First-principles data

Formula & Symmetry & Method & Shear modulus [GPa] & Modulus of elasticity in tension [GPa] & Transverse contraction ratio & ρ [g cm⁻³] & Bulk modulus under hydrostatic loading [GPa] & Universal anisotropic index \\
\hline
Ga4IrNi3Ca2 & P-4m2, tetragonal & r2SCAN & 32.8 & 89.1 & 0.36 & 7.21 & 105 & 0.86 \\
Ga2Ir2Sr2B & C2/m, monoclinic & r2SCAN & 33.7 & 83.6 & 0.24 & 8.03 & 50.7 & 1.3 \\
SmPtSn & Pnma & r2SCAN & 46.3 & 122 & 0.32 & 11.4 & 112 & 0.30 \\
NiMg30CaO32 & P4/mmm, tetragonal & r2SCAN+U & 130 & 309 & 0.19 & 3.68 & 166 & 0.13 \\
CoYSr3O6 & R-3c, rhombohedral & r2SCAN+U & 73.9 & 185 & 0.25 & 5.58 & 121 & 0.25 \\
In2ZnAg4Ca & R-3m, rhombohedral & r2SCAN & 11.8 & 33.1 & 0.40 & 7.78 & 48.3 & 10 \\
NiCaP2O7 & P2_1/c, monoclinic & r2SCAN+U & 57.6 & 148 & 0.28 & 3.59 & 112 & 0.78 \\
MnPd5In2 & Fmmm & r2SCAN & 44.0 & 120 & 0.36 & 10.5 & 145 & 2.7 \\
GaFeRu2 & Fm-3m, cubic & r2SCAN & 119 & 306 & 0.28 & 10.3 & 236 & 0.44 \\
Ir2LaGeP & P4/nmm, tetragonal & r2SCAN & 73.5 & 194 & 0.32 & 11.8 & 178 & 0.26 \\
Sn3O4 & P21/c & r2SCAN+rVV10 & 34.6 & 81.5 & 0.18 & 6.17 & 33.5 & 2.6 \\
FeSb2F12 & P-1, triclinic & r2SCAN+U+rVV10 & 14.9 & 37.8 & 0.27 & 4.48 & 26.5 & 0.67 \\
Nb4Ta2Ti5 & C2/m, monoclinic & r2SCAN & 29.7 & 82.9 & 0.40 & 8.28 & 132 & 0.13 \\
SnAuY & P6_3mc, hexagonal & r2SCAN & 47.1 & 120 & 0.27 & 9.51 & 84.0 & 0.23 \\
AlZnPt2Ni2Ti2 & P-4m2, tetragonal & r2SCAN & 36.2 & 102 & 0.41 & 10.5 & 192 & 11 \\
CuNi2Cr & P4/mmm, tetragonal & r2SCAN & 91.8 & 235 & 0.28 & 8.62 & 178 & 1.1 \\